Calculations on the reaction IrCp(CO)2(g) + 5 (CH3)2NNH2(g) → Ir(s) + 5 CH3NCH2(g) + 5 HCN(g) + 2 CO(g) + 15/2 H2(g) with r²SCAN+rVV10//rev-vdW-DF2 (remark: this method missed its lab check, putting depositions too far uphill) yield an E_elec(products) − E_elec(reactants) of 11.14 eV, a reaction Gibbs energy at 200 °C with all gaseous species at partial pressures of 1 bar of -0.61 eV, a reaction Gibbs energy at 300 °C with all gaseous species at partial pressures of 1 bar of -2.57 eV and a reaction Gibbs energy at 400 °C with all gaseous species at partial pressures of 1 bar of -4.55 eV.
With optB88-vdW//rev-vdW-DF2, we obtain for the reaction Ru(acac)2(CO)2(g) → Ru(s) + 5/2 C2H4(g) + 6 CO(g) + CH4(g) (acac: acetylacetonate) (remark: this method missed its lab check, putting depositions too far uphill) an E_elec(products) − E_elec(reactants) of 7.80 eV, a reaction Gibbs energy at 200 °C with all gaseous species at partial pressures of 1 bar of 0.79 eV, a reaction Gibbs energy at 300 °C with all gaseous species at partial pressures of 1 bar of -0.52 eV and a reaction Gibbs energy at 400 °C with all gaseous species at partial pressures of 1 bar of -1.81 eV.
With optB88-vdW//rev-vdW-DF2, we obtain for the reaction 5/2 AlH3(N(CH3)3)(g) + 1/3 [MoF5]3(g) → Mo(s) + 5/2 AlHF2(g) + 5/2 N(CH3)3(g) + 5/2 H2(g) (remark: this method missed its lab check, putting depositions too far uphill) an E_elec(products) − E_elec(reactants) of -3.83 eV, a reaction Gibbs energy at 200 °C with all gaseous species at partial pressures of 1 bar of -7.19 eV, a reaction Gibbs energy at 300 °C with all gaseous species at partial pressures of 1 bar of -7.84 eV and a reaction Gibbs energy at 400 °C with all gaseous species at partial pressures of 1 bar of -8.48 eV.
Calculations on the reaction Rh(C2H4)2(acac)(g) + 9/2 CH3OH(g) → Rh(s) + Hacac(g) + 9/2 HCHO(g) + 4 CH4(g) (Hacac: acetylacetone (enol), acac: acetylacetonate) with rev-vdW-DF2 (remark: this method missed its lab check, putting depositions too far uphill) yield an E_elec(products) − E_elec(reactants) of 0.44 eV, a reaction Gibbs energy at 200 °C with all gaseous species at partial pressures of 1 bar of -2.80 eV, a reaction Gibbs energy at 300 °C with all gaseous species at partial pressures of 1 bar of -3.35 eV and a reaction Gibbs energy at 400 °C with all gaseous species at partial pressures of 1 bar of -3.89 eV.
Calculations on the reaction Ir(s) + O2(g) → IrO2(s) with optB88-vdW//rev-vdW-DF2 (remark: not checked against measurements) yield an E_elec(products) − E_elec(reactants) of -3.06 eV, a reaction Gibbs energy at 200 °C with all gaseous species at partial pressures of 1 bar of -2.06 eV, a reaction Gibbs energy at 300 °C with all gaseous species at partial pressures of 1 bar of -1.87 eV and a reaction Gibbs energy at 400 °C with all gaseous species at partial pressures of 1 bar of -1.67 eV.
Calculations on WSi2(s) formation via W(CO)6(g) + 2 SiH3N(CH3)2(g) → WSi2(s) + 2 HN(CH3)2(g) + 6 CO(g) + 2 H2(g) with RPBE//rev-vdW-DF2 (remark: this method missed its lab check, putting depositions too far uphill) yield an E_elec(products) − E_elec(reactants) of 3.61 eV, a reaction Gibbs energy at 200 °C with all gaseous species at partial pressures of 1 bar of -1.07 eV, a reaction Gibbs energy at 300 °C with all gaseous species at partial pressures of 1 bar of -1.98 eV and a reaction Gibbs energy at 400 °C with all gaseous species at partial pressures of 1 bar of -2.88 eV.
Calculations on the reaction Co(tmeda)Cl2(g) + 3/2 Si2H6(g) → CoSi2(s) + tmeda(g) + SiCl2(g) + 9/2 H2(g) (tmeda: tetramethylethylenediamine) with RPBE//rev-vdW-DF2 (remark: this method missed its lab check, putting depositions too far uphill) yield an E_elec(products) − E_elec(reactants) of -1.02 eV, a reaction Gibbs energy at 200 °C with all gaseous species at partial pressures of 1 bar of -3.43 eV, a reaction Gibbs energy at 300 °C with all gaseous species at partial pressures of 1 bar of -3.86 eV and a reaction Gibbs energy at 400 °C with all gaseous species at partial pressures of 1 bar of -4.31 eV.
With optB88-vdW//rev-vdW-DF2, we obtain for the reaction Ni(tmeda)Cl2(g) + 2 SiH4(g) → NiSi(s) + tmeda(g) + SiCl2(g) + 4 H2(g) (tmeda: tetramethylethylenediamine) (remark: this method missed its lab check, putting depositions too far uphill) an E_elec(products) − E_elec(reactants) of -0.45 eV, a reaction Gibbs energy at 200 °C with all gaseous species at partial pressures of 1 bar of -2.64 eV, a reaction Gibbs energy at 300 °C with all gaseous species at partial pressures of 1 bar of -3.03 eV and a reaction Gibbs energy at 400 °C with all gaseous species at partial pressures of 1 bar of -3.44 eV.
With RPBE//rev-vdW-DF2, we obtain for the reaction MoH2Cp2(g) + 2 SiH3CH3(g) → MoSi2(s) + 6 C2H2(g) + 6 H2(g) (remark: this method missed its lab check, putting depositions too far uphill) an E_elec(products) − E_elec(reactants) of 12.05 eV, a reaction Gibbs energy at 200 °C with all gaseous species at partial pressures of 1 bar of 5.03 eV, a reaction Gibbs energy at 300 °C with all gaseous species at partial pressures of 1 bar of 3.77 eV and a reaction Gibbs energy at 400 °C with all gaseous species at partial pressures of 1 bar of 2.50 eV.
Calculations on the reaction 5/4 Mo3Si(s) + MoF5(g) → 19/4 Mo(s) + 5/4 SiF4(g) with r²SCAN+rVV10//rev-vdW-DF2 (remark: this method missed its lab check, putting depositions too far uphill) yield an E_elec(products) − E_elec(reactants) of -4.13 eV, a reaction Gibbs energy at 200 °C with all gaseous species at partial pressures of 1 bar of -4.03 eV, a reaction Gibbs energy at 300 °C with all gaseous species at partial pressures of 1 bar of -4.02 eV and a reaction Gibbs energy at 400 °C with all gaseous species at partial pressures of 1 bar of -4.00 eV.
With r²SCAN+rVV10//rev-vdW-DF2, we obtain for the reaction 3 RhSi(s) + RhH(PF3)4(g) → 4/3 Rh2P(s) + 4/3 RhP2(s) + 3 SiF4(g) + 1/2 H2(g) (remark: this method missed its lab check, putting depositions too far uphill) an E_elec(products) − E_elec(reactants) of -9.44 eV, a reaction Gibbs energy at 200 °C with all gaseous species at partial pressures of 1 bar of -10.93 eV, a reaction Gibbs energy at 300 °C with all gaseous species at partial pressures of 1 bar of -11.20 eV and a reaction Gibbs energy at 400 °C with all gaseous species at partial pressures of 1 bar of -11.48 eV.
Calculations on the reaction RhH(PF3)4(g) + SiH3CH3(g) → RhSi(s) + 4 PF3(g) + 3/2 H2(g) + CH4(g) with RPBE//rev-vdW-DF2 (remark: this method missed its lab check, putting depositions too far uphill) yield an E_elec(products) − E_elec(reactants) of -0.37 eV, a reaction Gibbs energy at 200 °C with all gaseous species at partial pressures of 1 bar of -3.60 eV, a reaction Gibbs energy at 300 °C with all gaseous species at partial pressures of 1 bar of -4.21 eV and a reaction Gibbs energy at 400 °C with all gaseous species at partial pressures of 1 bar of -4.82 eV.
Calculations on the reaction SiH2I2(g) → 1/2 Si(s) + 1/2 SiI4(g) + H2(g) with RPBE//rev-vdW-DF2 (remark: not checked against measurements) yield an E_elec(products) − E_elec(reactants) of 0.06 eV, a reaction Gibbs energy at 200 °C with all gaseous species at partial pressures of 1 bar of -0.11 eV, a reaction Gibbs energy at 300 °C with all gaseous species at partial pressures of 1 bar of -0.14 eV and a reaction Gibbs energy at 400 °C with all gaseous species at partial pressures of 1 bar of -0.17 eV.
Calculations on the reaction 4 Mo(s) + N2H4(g) → 2 Mo2N(s) + 2 H2(g) with r²SCAN+rVV10//rev-vdW-DF2 (remark: not checked against measurements) yield an E_elec(products) − E_elec(reactants) of -2.29 eV, a reaction Gibbs energy at 200 °C with all gaseous species at partial pressures of 1 bar of -3.23 eV, a reaction Gibbs energy at 300 °C with all gaseous species at partial pressures of 1 bar of -3.32 eV and a reaction Gibbs energy at 400 °C with all gaseous species at partial pressures of 1 bar of -3.42 eV.
With RPBE//rev-vdW-DF2, we obtain for the reaction 2 Ni(dmap)2(g) + 2 Si2Cl6(g) → Ni2Si(s) + 4 CH3N(CH3)CH2C(CH3)O(g) + 3 SiCl4(g) + 2 H2(g) (dmap: 1-dimethylamino-2-propoxide) (remark: this method missed its lab check, putting depositions too far uphill) an E_elec(products) − E_elec(reactants) of -1.45 eV, a reaction Gibbs energy at 200 °C with all gaseous species at partial pressures of 1 bar of -6.47 eV, a reaction Gibbs energy at 300 °C with all gaseous species at partial pressures of 1 bar of -7.37 eV and a reaction Gibbs energy at 400 °C with all gaseous species at partial pressures of 1 bar of -8.26 eV.
With r²SCAN+rVV10//rev-vdW-DF2, we obtain for the reaction 3 Ir(EtCp)(cod)(g) + 5/3 Si3H8(g) → Ir3Si5(s) + 3 cyclo[C(CHCH3)CHCHCHCH](g) + 3 CHCCCH(g) + 6 C2H2(g) + 103/6 H2(g) (cod: 1,5-cyclooctadiene) (remark: this method missed its lab check, putting depositions too far uphill) an E_elec(products) − E_elec(reactants) of 28.38 eV, a reaction Gibbs energy at 200 °C with all gaseous species at partial pressures of 1 bar of 7.78 eV, a reaction Gibbs energy at 300 °C with all gaseous species at partial pressures of 1 bar of 4.22 eV and a reaction Gibbs energy at 400 °C with all gaseous species at partial pressures of 1 bar of 0.61 eV.
Calculations on the reaction Cu(hfac)2(g) + 4 [AlH(CH3)2]2(g) → CuAl2(s) + 2 Al(hfac)(CH3)2(g) + 4 Al(CH3)3(g) + 4 H2(g) (hfac: hexafluoroacetylacetonate) with rev-vdW-DF2 (remark: this method missed its lab check, putting depositions too far uphill) yield an E_elec(products) − E_elec(reactants) of -2.83 eV, a reaction Gibbs energy at 200 °C with all gaseous species at partial pressures of 1 bar of -6.39 eV, a reaction Gibbs energy at 300 °C with all gaseous species at partial pressures of 1 bar of -7.08 eV and a reaction Gibbs energy at 400 °C with all gaseous species at partial pressures of 1 bar of -7.77 eV.
Calculations on the reaction Ni(tmeda)Cl2(g) + Si3H8(g) → NiSi2(s) + tmeda(g) + SiCl2(g) + 4 H2(g) (tmeda: tetramethylethylenediamine) with rev-vdW-DF2 (remark: this method missed its lab check, putting depositions too far uphill) yield an E_elec(products) − E_elec(reactants) of -1.15 eV, a reaction Gibbs energy at 200 °C with all gaseous species at partial pressures of 1 bar of -3.75 eV, a reaction Gibbs energy at 300 °C with all gaseous species at partial pressures of 1 bar of -4.23 eV and a reaction Gibbs energy at 400 °C with all gaseous species at partial pressures of 1 bar of -4.71 eV.
Calculations on the reaction Al(CH3CH(CH2)CH3)3(g) + Co(CH2CHCH2)(CO)3(g) → CoAl(s) + 3 CH3C(CH2)CH3(g) + 3/2 C2H2(g) + 3 CO(g) + 5/2 H2(g) with r²SCAN+rVV10//rev-vdW-DF2 (remark: this method missed its lab check, putting depositions too far uphill) yield an E_elec(products) − E_elec(reactants) of 7.42 eV, a reaction Gibbs energy at 200 °C with all gaseous species at partial pressures of 1 bar of 1.05 eV, a reaction Gibbs energy at 300 °C with all gaseous species at partial pressures of 1 bar of -0.08 eV and a reaction Gibbs energy at 400 °C with all gaseous species at partial pressures of 1 bar of -1.22 eV.
With optB88-vdW//rev-vdW-DF2, we obtain for the reaction 3 Mo(C6H6)2(g) + 1/2 Si2H6(g) → Mo3Si(s) + 6 C6H6(g) + 3/2 H2(g) (remark: this method missed its lab check, putting depositions too far uphill) an E_elec(products) − E_elec(reactants) of -6.05 eV, a reaction Gibbs energy at 200 °C with all gaseous species at partial pressures of 1 bar of -8.84 eV, a reaction Gibbs energy at 300 °C with all gaseous species at partial pressures of 1 bar of -9.42 eV and a reaction Gibbs energy at 400 °C with all gaseous species at partial pressures of 1 bar of -9.99 eV.
Calculations on the reaction Rh(CH2CHCH2)3(g) + Al(CH3)3(g) + 7/3 H2(g) → RhAl(s) + 29/9 CH3CHCH2(g) + 7/3 CH4(g) with rev-vdW-DF2 (remark: this method missed its lab check, putting depositions too far uphill) yield an E_elec(products) − E_elec(reactants) of -5.46 eV, a reaction Gibbs energy at 200 °C with all gaseous species at partial pressures of 1 bar of -6.06 eV, a reaction Gibbs energy at 300 °C with all gaseous species at partial pressures of 1 bar of -6.25 eV and a reaction Gibbs energy at 400 °C with all gaseous species at partial pressures of 1 bar of -6.44 eV.
With optB88-vdW//rev-vdW-DF2, we obtain for the reaction TiCpCl3(g) + 10 SiHCl3(g) → TiSi2(s) + 7 SiCl4(g) + SiCl2(g) + 5/2 C2H4(g) + H2(g) + 3 HCl(g) (remark: this method missed its lab check, putting depositions too far uphill) an E_elec(products) − E_elec(reactants) of 5.10 eV, a reaction Gibbs energy at 200 °C with all gaseous species at partial pressures of 1 bar of 3.39 eV, a reaction Gibbs energy at 300 °C with all gaseous species at partial pressures of 1 bar of 3.02 eV and a reaction Gibbs energy at 400 °C with all gaseous species at partial pressures of 1 bar of 2.66 eV.
Calculations on the reaction Rh(acac)(cod)(g) → Rh(s) + 29/4 C(s) + CO2(g) + 19/4 CH4(g) (acac: acetylacetonate, cod: 1,5-cyclooctadiene) with rev-vdW-DF2 (remark: this method missed its lab check, putting depositions too far uphill) yield an E_elec(products) − E_elec(reactants) of -4.42 eV, a reaction Gibbs energy at 200 °C with all gaseous species at partial pressures of 1 bar of -7.87 eV, a reaction Gibbs energy at 300 °C with all gaseous species at partial pressures of 1 bar of -8.51 eV and a reaction Gibbs energy at 400 °C with all gaseous species at partial pressures of 1 bar of -9.13 eV.
Calculations on the reaction 3/2 [RhCl3]2(g) + 17/2 SiH3N(CH3)2(g) → Rh3Si4(s) + 17/2 HN(CH3)2(g) + 9/2 SiCl2(g) + 17/2 H2(g) with optB88-vdW//rev-vdW-DF2 (remark: this method missed its lab check, putting depositions too far uphill) yield an E_elec(products) − E_elec(reactants) of -8.08 eV, a reaction Gibbs energy at 200 °C with all gaseous species at partial pressures of 1 bar of -14.64 eV, a reaction Gibbs energy at 300 °C with all gaseous species at partial pressures of 1 bar of -15.99 eV and a reaction Gibbs energy at 400 °C with all gaseous species at partial pressures of 1 bar of -17.34 eV.